Computed values

- melt-quenched amorphous InGaZnO4 (quench rate 270 K/ps), Zn atom (neighbours O at 1.96, 2.02, 2.08 and 2.10 Å; H at 1.97 Å; nearest metal Ga at 3.26 Å; 1.97 Å from the defect) at interstitial H (charge 0; as H on metal; nearest metals Zn at 1.8 Å, Zn at 2.0 Å, In at 2.3 Å, Ga at 2.7 Å and Ga at 3.1 Å): LAK on r2SCAN geometries (remark: a learned potential made the glass; this form is never the stable one in HSE06) atomic s spin population ρs in the PAW sphere -0.002 electrons, p-orbital spin population in the atom's PAW sphere 0.000 electrons, local d spin magnetization in the PAW sphere 0.027 electrons